Formula, Space group, Case, Method, Electronic density of states near the Fermi level (within about 0.4 eV) [states/eV per atom]
hexagonal TaMoSe4, P-6m2, -, r2SCAN+D3(BJ), 0.340
trigonal NiAl2, P-3m1, "neutral vacancy on the Ni sublattice, periodic cell with 27 atoms", r²SCAN, 0.434
WMo, Cmmm, "Nb substituting for Mo, 12.5% Nb", PBEsol, 0.510
tetragonal LaPd2Ge2, I4/mmm, "Ga-for-Ge substitution, 25% Ga-doped", r²SCAN, 0.585